DFT results

[GAM] double perovskite Ca2FeO6Sb, neutral antimony on the iron site (Sb_Fe), simulation box of 40 atoms (remark: not the ground state): net spin magnetisation per cell = 13 μ_B, highest spin magnetic moment among all atomic sites = 3.777 μ_B
[BEEF-vdW] CdMgS2 (space group Pmc21), (010)-oriented surface, 14.1 Å slab: electron affinity = 4.3 eV
[DFT-PBEsol] CoCuFeGe2 (space group P2/c), gold incorporated on the copper sublattice (Au_Cu), 1/6 substitution: substitutional energy = 0.5 eV
[DFT-r2SCAN] MgAg2SiSe4 (space group I-42m), Ge substituting for Si, 1 in 4: unit cell dimension a = 5.778 Å, lattice constant c = 12.13 Å, ⟨d_NN⟩ (dopant site, 4-fold coordination) = 2.380 Å, change in average atomic volume = 0.701 %